CaAu2HfO4 (P2/m, no. 10)
functional: r²SCAN
enthalpy of formation: -2.25 eV per atom